Calculated properties

Mg5Cd2O7 (No. 12), -3% biaxial strain in the (001) plane, other dimensions held
functional: DFT-PBEsol
mean distance to the nearest neighbour: 2.052 Å
shortest distance from Mg to its first shell of neighbours: 1.999 Å
longest distance from Mg to its first shell of neighbours: 2.221 Å

ZrSiC2 (No. 186), +2.4% biaxial strain in the (0001) plane, other dimensions held
functional: DFT-PBEsol
mean distance to the nearest neighbour: 1.996 Å
shortest distance from Si to its first shell of neighbours: 1.914 Å
longest distance from Si to its first shell of neighbours: 2.025 Å

Ti2Te3 (No. 163), on the lattice of Cr2Te3
functional: DFT-PBEsol
mean distance to the nearest neighbour: 2.740 Å
mean distance from the Ti site to its first shell of neighbours: 2.777 Å

Hf2NbCN2 (I4mm), on the lattice of Hf2ZrCN2
functional: DFT-PBEsol
mean distance to the nearest neighbour: 2.243 Å
mean distance from the Nb site to its 6 nearest neighbours: 2.276 Å

trizinc diarsenide (No. 137), on the lattice of Zn3P2
functional: DFT-r2SCAN
mean distance to the nearest neighbour: 2.383 Å
mean distance from the As site to its first shell of neighbours: 2.430 Å

InGaAl2P4 (No. 156), +3% biaxial strain in the (0001) plane, other dimensions held
functional: DFT-PBEsol
mean distance to the nearest neighbour: 2.417 Å
shortest distance from Al to its first shell of neighbours: 2.386 Å
longest distance from Al to its first shell of neighbours: 2.446 Å

indium monoantimonide (No. 59), -2.25% uniaxial strain along [100], other dimensions held
functional: DFT-PBE
mean distance to the nearest neighbour: 3.067 Å
shortest distance from Sb to its first shell of neighbours: 3.067 Å
longest distance from Sb to its first shell of neighbours: 3.268 Å

WMo3Te8 (Imm2), +1.5% uniaxial strain along [001], other dimensions held
functional: rVV10
mean distance to the nearest neighbour: 2.768 Å
shortest distance from W to its first shell of neighbours: 2.771 Å
longest distance from W to its first shell of neighbours: 2.776 Å